{"compound": "YCrF7", "space_group": "P21/c, no. 14", "method": "r2SCAN+U", "electron DOS mass mde [m_0]": 16, "effective DOS Nc (T = 300 K) [cm⁻³]": 1.7e+21, "energy separation to the next conduction band of the same spin [eV]": 0.00, "separation between Ec↑ and Ec↓ [eV]": 1.51, "effective mass of holes [m_0]": 17, "hole DOS effective mass [m_0]": 11}
{"compound": "Ir2CrGe", "space_group": "I4/mmm", "method": "r²SCAN", "V/N [Å3/atom]": 13.8}
{"compound": "CrRh2Pt", "space_group": "P4/mmm", "method": "r²SCAN", "DOS at EF with SOC [per eV per atom]": 0.99, "spin-orbit-corrected cohesive energy E_coh [eV atom⁻¹]": 5.02}
{"compound": "CaAg7Zn5", "space_group": "Imm2, no. 44", "method": "r²SCAN", "imaginary part of the interband dielectric function at 3 eV": 4.2, "imaginary part of the interband dielectric function at 5 eV": 4.4}